{"formula": "diamond cubic Si", "sg": "Fd-3m", "case": "Au on Si's site next to interstitial F, charge 0, spin 1, about Cs symmetry, nucleus: F with 1 Si at 1.62 Å, part of the defect, 3.01 Å from the atom with the most spin", "xc": "PBEsol on HSE06 geometries", "remark": "the ground state is unsure", "integrated spin magnetization in the atom's Voronoi volume [electrons]": 0.018}